The (11-20) surface of TlBiSe2 in R-3m (10.8 Å film) was studied in MACE-MPA-0 (machine-learned potential), where its surface energy equals 0.33 J/m2.
Within DFT-PBEsol, a (010)-oriented monoclinic ordered Hg<sub>0.25</sub>Zn<sub>0.75</sub>S surface in #8 (7.7 Å thick film) is found to have an electron affinity χ of 4.05 eV.
The neutral point defect Va<sub>B</sub> (site 2 of 2) in orthorhombic MoVB<sub>4</sub> in #47 (24-site supercell) was studied in DFT (LDA), where its electronic DOS in a window of about ±0.4 eV centered on the Fermi energy equals 0.392 states/eV per atom.
Within DFT-PBE, trigonal Sn<sub>2</sub>Si<sub>4</sub>C<sub>3</sub>Ge<sub>3</sub> in #156 is found to have a calculated gap between the highest occupied and lowest unoccupied levels of 0.000 eV.
orthorhombic ordered AlP<sub>0.75</sub>As<sub>0.25</sub> in #38 was studied in DFT-PBEsol, where its mean atomic volume equals 21.1 Å³/atom.
Within DFT-PBE, the neutral point defect Vac<sub>Sn</sub> in rhombohedral Sn<sub>2</sub>Co<sub>3</sub>Ag<sub>3</sub> in #166 (32-site supercell) (remark: doubtful) is found to have a total magnetic moment per cell of 14.99 μ_B.
Within r2SCAN+D3(BJ), the point defect Al<sub>Hg</sub> in hexagonal HgKAs in #194 (1 in every 8 substituted) is found to have a substitution energy of 0.20 eV.
An atomically thin sheet of hexagonal ZrS<sub>2</sub> in #186 (layer number N = 1) was studied in DFT (LDA) (remark: doubtful: it includes the strain energy of another functional's geometry), where its formation energy equals -1.63 eV atom⁻¹.